[DFT-PBEsol] TiTaAl2 [P4/mmm]: E_f = -0.32 eV/atom
[DFT-PBE] BiSb3S3Te3, nanosheet, strained +1.5% along both in-plane axes (remark: doubtful): E_vac − E_VBM = 5.08 eV
[DFT-PBEsol] ThPd2Si2 [No. 139], under biaxial strain of +2.4% in the (001) plane: electronic density of states near the Fermi level (within about 0.2 eV) = 0.432 states/eV per atom, E_strain = 11.21 meV atom⁻¹, mean in-plane stress σ∥ (positive = tensile) = 4.171 GPa
[WC] PtCoO2 [R-3m] (remark: doubtful): electronic density of states near the Fermi level (within about 0.2 eV) = 0.154 states/eV per atom, mean Fermi speed = 6.765 10⁵ m/s
[DFT-PBEsol] β-silicon nitride, +1.5% biaxial strain in (0001), no Poisson relaxation: calculated smallest valence-to-conduction band gap at the same k-point = 4.338 eV [lab value: unstrained Si3N4 (γ, spinel, Fd-3m): band gap 5.05 eV]
[MACE-MPA-0 (machine-learned potential)] FeCoNi [No. 44], -1% [100] uniaxial strain: atomic volume = 11.2 A^3/atom
[SevenNet-0+D3(BJ) (machine-learned potential)] Al3As2Sb [P3m1]: atomic volume = 24.7 A^3/atom
[optB88-vdW] NbWTe4 [No. 187], under biaxial strain of +2% in the (0001) plane: calculated energy band gap = 0.00 eV